RPBE + defect scattering theory predicts that an added Sb atom in CoSi₂ (Fm3̄m) (having replaced one Si by kick-out, that Si pushed off its site) (remark: not checked against measurements; less reliable, as a host atom has left its site; probably only metastable against splitting into two defects) has a Δρ0/c in the dilute limit of 16.0 μΩ cm per at.%.